Formula  Space group  Case  Method  Theoretical band gap [eV]
BaTaNbO₆  Cm  -  HSE  5.17
Al₂B₄N₃P₃  C222  uniaxial strain ∥ [100]: +1.5%  MN12-SX  1.10
B₂NP  Pmn2₁  strained +1.8% in shear between [100] and [010]  HSE  1.00
ZnLi₃  I4/mmm  lattice fixed to that of ZnAl₃  GGA-PBEsol  0.00
AuBiO₂  C2/m  -  vdW-DF3-opt1  1.09
CdHg4Se5  I-4m2  -  optPBE-vdW  0.00
Cs2RbRhCl6  Fm-3m  +3% shear strain between [110] and [001]  HSE  3.51
AlSbO₄  P2₁/c  -  HSE  3.81
MgIn3  Pm-3m  -  vdW-DF-cx  0.00
CaAlLaGa  F-43m  on the lattice of CaMgLaGa  LAK  0.00
Ga2AlBSb4  P3m1  +1% biaxial strain in the (0001) plane  GGA-PBEsol  0.00
CuCN  P6mm  -  GW (G0W0@r2SCAN)  1.75
In5AlP4As2  P3m1  -  evGW0@r2SCAN  1.26
Mg₂Cd₅STe₆  R3m  biaxial ε∥ = +2.4%, (0001) plane  GGA-PBEsol  0.52
InGa2AlAs3P  Cm  -  HSE  1.53
Au₂CdSnS₄  I4̄2m  -  r²SCAN  0.00